Computed values

We ran transition-state theory on rev-vdW-DF2//r²SCAN+rVV10 on the reaction O-H* + MoCl5 → O-MoCl4* + HCl at a full inhibitor layer of (dimethylamino)trimethylsilane (bound by SiMe3(NMe2) + H* → SiC3H9* + C2H7N; 2.5 per nm²) on amorphous Si2N2O substrate exposing 1.7 NH2, 3.4 OH and 3.4 NH sites per square nanometer (in-plane cell area 1.18 nm², pressure of the gas 10 Pa) (remark: not checked against measurements; its edge-sharing tetrahedra may be unusually reactive; one patch of a glass that a learned potential made; the slab has a lower form; with estimated vibrations) and found that its log10(r_net / s⁻¹) per site at 250 °C, competing reactions neglected is -20.4, its log10(r_net / s⁻¹) per site at 400 °C, competing reactions neglected is -15.9 and its log10(r_net / s⁻¹) per site at 550 °C, competing reactions neglected is -13.1.
When dissociative ionization of gaseous Mo(PH3) by electron impact yielding Mo⁺ + PH3 + 2 e⁻ is calculated with ωB97M-V//ωB97X-D3(BJ) (remark: not checked against measurements; a species has a lower, rearranged form), the thermochemical threshold Eth(0 K) is 7.04 eV.
We ran CCSD(T)//ωB97X-D3(BJ) on gaseous HfHCl (name: chlorohydridohafnium) (remark: not checked against measurements) and found that its vertical ionization energy is 7.66 eV, its first adiabatic ionization energy is 7.27 eV, its electron affinity (vertical) is 0.82 eV, its EA_adiab is 1.03 eV and its vertical detachment energy (VDE) of the anion is 1.22 eV.
When the dissociation of adsorbed CFC(O)O into adsorbed CC(O)O and F on Ru(0001) is calculated with RPBE//rev-vdW-DF2, the activation barrier relative to the adsorbed reactant is 0.34 eV.
We ran r²SCAN+rVV10 on a 3-atom W cluster on bare wurtzite ZnO(10-10) (unreacted with the surface) (remark: this method missed its lab check; rests on an intact structure that is metastable against reacting with the surface) and found that its energy of the heaped or upright form less the flat-lying form is 0.49 eV.
We ran CCSD(T)//PBE0-D3(BJ) on the gas-phase reaction SiMe2(OMe)2 + HF → SiMeF(OMe)2 + CH4 and found that its enthalpy of reaction at 298 K is -158.3 kJ mol⁻¹.
When a free-standing [110] NW (diameter 0.82 nm) of Ir [Fm-3m] (10-atom repeat unit) is calculated with r²SCAN (remark: not checked against measurements; magnetic here, unlike the bulk, perhaps spuriously), the energy per atom relative to the bulk crystal at 0 K is 1.390 eV atom⁻¹ and the (E − E_bulk)/A at 0 K (A the nominal surface area) is 3.18 J/m^2.
We ran r²SCAN+rVV10 on the reaction [C4H9S]* + Ru(tmm)(CO)3 → [C4H9S]Ru(tmm)(CO)2* + CO (Ru(tmm)(CO)3 = tricarbonyl(trimethylenemethane)ruthenium) at a full inhibitor layer of butanethiol (bound by BuSH + OH* → C4H9S* + H2O; 5.2 per nm²), less one molecule per cell, on amorphous InGaZnO4 surface with an OH density of 6.9 nm⁻² (cell footprint 1.16 nm²) (remark: not checked against measurements; one patch of a glass that a learned potential made; the separated products may be too high; the slab has a lower form) and found that its ΔE_rxn (separated reactants → separated products) is 1.14 eV.
When a surface W atom (bonded to 10 W, and to Cl of the adsorbate; level with the adsorbate-free surface's top heavy atom; one of 6 alike) beside intact adsorbed MoCl5 on pristine tungsten (110) substrate (surface coverage 0.88 nm⁻²) is calculated with r²SCAN+rVV10 (remark: may be in another magnetic state; at best metastable, as a reacted form is lower), the shortest W-W bond distance is 2.68 Å, the maximum W–W bond length is 3.19 Å and the W(surface)-Cl(adsorbate) bond distance is 2.70 Å.
When NiPSc [Pnma] (structure optimized with r2SCAN, axes chosen so that c > a > b) is calculated with HSE06 + Boltzmann transport with a constant mean free path (remark: not checked against measurements; its Fermi surface is small, so slight doping could change this greatly; this method found a gap on its coarse mesh, which may be false), the Δρ⊥/ρ0 (orbital, averaged over three axes, Bλ = 100 T·nm) is 13 %, the Δρ⊥/ρ0 (orbital, averaged over three axes, Bλ = 1000 T·nm) is 450 %, the orbital contribution to the longitudinal magnetoresistance at Bλ = 100 T nm, averaged over x, y and z is 1.9 % and the orbital contribution to the longitudinal magnetoresistance at Bλ = 1000 T nm, averaged over x, y and z is 18 %.
When an N atom (bonded to 3 Si at 1.73 to 1.86 Å; 3.0 Å from the defect's centre; 3.9 Å into the amorphous Si3N4 from the interface at the N face (000-1) of Al0.25Ga0.75N) at an N vacancy (charge +2; spin moment 1 μB; 1.8 Å into the amorphous Si3N4 from the interface at the N face (000-1) of Al0.25Ga0.75N) in a stack of Al0.25Ga0.75N/Si3N4 heterostructure formed on the polar surfaces of Al0.25Ga0.75N is calculated with HSE06 ΔSCF (remark: atoms' shifts narrowly missed their lab check; one small model of the interface; the mean of any spin-split line), the N 1s BE shift vs. the same atom without the defect is 1.07 eV.
When the reaction [C5H7O2]* + HfCl4 → Cl* + [C5H7O2]HfCl3* at a full inhibitor layer of acetylacetone (enol) (bound by Hacac + OH* → C5H7O2* + H2O; 3.3 per nm²) on amorphous HfO2 surface with an OH density of 6.7 nm⁻² (cell footprint 1.19 nm²) is calculated with rev-vdW-DF2//r²SCAN+rVV10 (remark: not checked against measurements; in the adsorbed product the ligand only bridges to the surface; one patch of a glass that a learned potential made), the ΔE_rxn (separated reactants → adsorbed products) is -1.61 eV.